Within r²SCAN+rVV10, a CdTe(110)/InI(010) stack is found to have an ideal work of separation of 0.230 J/m^2, a shortest interatomic distance across the interface of 2.95 Å and a potential step due to the interface dipole of 0.476 eV.